DFT results

r²SCAN gives the GeLaORh(100) surface (P4/nmm) (film thickness 6.2 Å) a vacuum work function of 3.5 eV.
HSE gives BaCu₄Pb₃Te₈ (I4mm) a calculated bandgap of 0.0 eV.
HSE gives CuInGa3 (P21/m) a near-Fermi-level density of states (DOS, window half-width ≈ 0.2 eV) of 0.275 states/eV per atom.
r²SCAN predicts that a substitutional tin impurity at the lead site (Sn(Pb)) in Cd₃PbSSe₃ (Pmm2) (site fraction 1/4) has a lattice constant a of 4.332 angstrom, a unit-cell parameter b of 9.091 angstrom, a cell length c of 6.136 angstrom, an average distance from the dopant site to its 4 nearest neighbors of 2.883 angstrom and a relative change in mean atomic volume of -0.262 %.
r²SCAN predicts that the Rh₂SnY₃(110) surface (P4/mmm) (film thickness 9.5 Å) has a near-Fermi-level density of states (DOS, window half-width ≈ 0.2 eV) of 0.686 states/eV per atom.
GGA-PBEsol gives Ge₂Mn₃SiZr₃ (P6̄2m) a ΔE_f of -0.7 eV per atom.
LDA predicts that the AlMn₂(101) surface (I4/mmm) (film thickness 10.5 Å) (remark: doubtful) has a vacuum work function of 4.4 eV.
LDA predicts that AlCaOY₂ (P4/mmm) has a near-Fermi-level density of states (DOS, window half-width ≈ 0.4 eV) of 0.453 states/eV per atom.
HSE gives BaCa₄Te₅ (C2/m) a V/N of 35 A^3/atom.
r²SCAN predicts that the AlIrTaTc(110) surface (F4̄3m) (film thickness 6.5 Å) has a γ_surf of 2.9 J/m^2.
rev-vdW-DF2 gives the L12 Pd₃Sn(311) surface (Pm3̄m) (film thickness 7.2 Å) (remark: doubtful: it includes the strain energy of another functional's geometry) a γ_surf of 1.7 J/m^2.
PET-OMat-S (machine-learned potential) gives the FeO₆Sb₂(100) surface (P4₂/mnm) (film thickness 7.0 Å) a γ_surf of 1.1 J/m^2.